Simulation summary

Na₂MgSnSe₄ [I4̄2m] by GGA-PBEsol → density 4.34 g/cm³, energy above competing phases 37 meV/atom